First-principles data

| Formula | Case | Theory | Remark | Result |
|---|---|---|---|---|
| α-cristobalite SiO2(101) with a surface F concentration of 4.9 × 10¹⁴ atoms/cm² | etch step (*O)3SiF + Cl(g) → (*O)2SiClF + *O• (Cl• breaking the Si-O back bond, from the Si side), simulation cell of 1.63 nm² | HSE06-D3(BJ)//r2SCAN+rVV10 with a CCSD(T) cluster correction | not checked against measurements; without the halogen atom's spin-orbit coupling | adsorption energy before reaction (negative if bound) -0.06 eV; reaction energy (from the separated reactants to the product) 1.36 eV |
| amorphous-phase InGaZnO4 | O atom (neighbours Ga at 1.83 Å (which has 4 O), Zn at 2.07 Å (4 O), In at 2.18 Å (5 O); H at 2.06 Å; 2.06 Å from the defect) at interstitial H (charge 0; as H on metal; nearest metals Zn at 2.0 Å, Ga at 2.5 Å, Zn at 2.6 Å, Ga at 2.8 Å and Ga at 3.2 Å) | r2SCAN | a learned potential made the glass; the structure isn't a minimum in HSE06; this form is never the stable one in HSE06 | net s spin on the atom (in its PAW sphere) 0.011 electrons; net p spin on the atom (in its PAW sphere) 0.122 electrons |